First-principles data

At the r2SCAN level, AgCuPO₄ (space group Pbca) shows a net spin moment of 0.00 μ_B/atom.

According to r2SCAN+U+rVV10, Fe₂InI₆Cl₂ (space group P1) has an effective mass of electrons of 4.60 m₀.

According to r2SCAN, FrSr2AtO6 (space group R3) has a r2SCAN band gap before spin-orbit correction of 1.72 eV.

According to r2SCAN, Ni₂PtGe₄ (space group R3̄m) has a D(EF) of 0.31 per eV per atom.

At the r2SCAN+U level, Sc₂CrF₈ (space group C2/m) (remark: elastically unstable) shows a ρ_calc of 3.49 g/cm^3.

According to r2SCAN, Ta₅V (space group Cmmm) has a volume of 17.5 A^3/atom.

According to r2SCAN, Hf₇As₂P₂ (space group Imm2) has a mean ε2 over 800–2500 nm (interband only, no Drude term) of 34.

At the r2SCAN+rVV10 level, Cs₃TlO₃ (space group C2/m) shows a volume of 25.1 A^3/atom.